First-principles data

1. V3CoNi3Si5 (space group R3m): BEEF-vdW (remark: doubtful: it includes the strain energy of another functional's geometry) energy of formation -0.20 eV/atom
2. Mg3HgZn4Te8 (space group P3m1): DFT-HSE06 energy of formation -0.71 eV/atom
3. ZrAu₃ (space group Pmmn, #59): DFT-r2SCAN energy of formation -0.55 eV/atom
4. Y2Pt2In (space group Immm): DFT-r2SCAN energy of formation -1.16 eV/atom
5. β-AgBiSe₂: MACE-MPA-0 (machine-learned potential) energy of formation -0.29 eV/atom; vs experimental value: AgBiSe2 (P-3m1): formation enthalpy -94.1 kJ/mol (298 K, EMF)
6. NpCuSbO (space group P4/nmm, #129): DFT-PBEsol energy of formation -1.24 eV/atom
7. Ca₂MgTe₃ (space group Immm, #71): DFT-PBEsol energy of formation -1.36 eV/atom
8. Na₂BePbP₂ (space group P3m1, #156): DFT-r2SCAN energy of formation -0.41 eV/atom